Simulation summary

zirconium germanate (Cmmm) / GGA-PBEsol / static permittivity 24.4
ordered In$_{0.25}$Ga$_{0.25}$Al$_{0.5}$N (I-42m) / r²SCAN+rVV10 (remark: doubtful: it includes the strain energy of another functional's geometry) / energy relative to the I-4 order 8.760 meV/atom